Computed values

- Cd3Pd3Sb2 [#6]: GGA-PBE ΔHf -0.22 eV/atom
- Zn2SeTe [#156]: GGA-PBE a-axis length 4.201 angstrom, unit-cell edge length c 6.900 angstrom, ρ 5.310 g/cm^3, nearest-neighbor distance averaged over all atoms 2.532 angstrom
- GaIrCu2 [#225]: GGA-PBEsol volume per atom 12.8 Å3/atom
- MnP-type FeAs [#62]: vdW-DF-cx net magnetic moment μ 0.00 Bohr magnetons per atom